{"formula": "bare Cu(111)", "case": "ordered monolayer of the carboxylic acid C11H5F17O2 (R-COOH → RCOO* + ½ H2, R = 1H,1H,2H,2H-perfluorodecyl), 3.64 molecules per nm², 2 per cell", "xc": "rev-vdW-DF2", "number of gauche bonds in the tails [per cell]": 0, "mean number of bonds to the surface [per molecule]": 2, "mean bond length from the molecule's O to the surface's Cu [Å]": 2.00}